formula  system  functional  remark  passivation reaction energy (negative if exothermic) exchanging atoms with double hcp La and hcp Hf (Fermi level at mid-gap of amorphous In2O3) [eV]
an O vacancy with 2 La in place of 2 Hf beside it near the interface of amorphous HfO2 on amorphous In2O3  1.0 Å into the amorphous HfO2 from interface 1  HSE06  one site in one model; a lower structure may be missing; a hybrid's energy for a metal is a doubtful reference; not checked against measurements  5.45